Computed values

reaction Ir(MeCp)(chd)* → Ir(chd)* + (MeCp)* on Ir(211) precovered with 7.7 O per nm², 1.82 nm² cell, chd: 1,3-cyclohexadiene by harmonic transition-state theory on optB88-vdW//rev-vdW-DF2 (remark: the same calculation in rev-vdW-DF2 missed its lab check on clean surfaces' barriers; may be too fast, as any rise to the separated fragments isn't counted) → decadic logarithm of the reactive sticking coefficient at 300 °C in the absence of blocking by the layer 0.0
the reaction HCOOH* → CHOH* + O* on Ru(10-15) precovered with 1.2 dmbd per nm², 1.69 nm² cell, dmbd: 2,3-dimethylbutadiene by harmonic transition-state theory on RPBE//rev-vdW-DF2 (remark: any barrier to entering the layer is left out) → decadic logarithm of the reactive sticking coefficient at 300 °C in the absence of blocking by the layer -6.3
reaction Ni(CH2CHCH2)(Cp)* → Ni(Cp)* + CH2CHCH2* on Ni/Si-terminated NiSi(111) precovered with 7.8 Ni per nm², cell cross-section 1.16 nm^2 by harmonic transition-state theory on r²SCAN+rVV10//rev-vdW-DF2 (remark: the same calculation in rev-vdW-DF2 missed its lab check on clean surfaces' barriers; the barrier may be far too high, as the top wasn't joined to the reactant; a lower path, on which other bonds change too, may exist; no saddle, as the path falls straight to the products; may be too fast, as any rise to the separated fragments isn't counted) → reactive sticking coefficient at 300 °C (log10) 0.0
CH3OH* → CH2OH* + H* on Mo(110) precovered with 5.3 Cl/nm², cell cross-section 1.12 nm^2 by harmonic transition-state theory on r²SCAN+rVV10//rev-vdW-DF2 (remark: the same calculation in rev-vdW-DF2 missed its lab check on clean surfaces' barriers; the barrier may be too high, as the path starts above the reactants' lowest state; any barrier to entering the layer is left out) → decadic logarithm of the reactive sticking coefficient at 300 °C in the absence of blocking by the layer -5.3